First-principles data

NiBiAsO5 in P-1, Ag substituting for Ni, 1 in 4 by optB88-vdW (remark: doubtful) => computed widest gap in the density of states around E_F 0.717 eV
TiCrAlC(11-20) surface in P-6m2, #187, slab thickness = 4.4 Å by r2SCAN => DOS near E_F (about ±0.2 eV) 0.494 states/eV per atom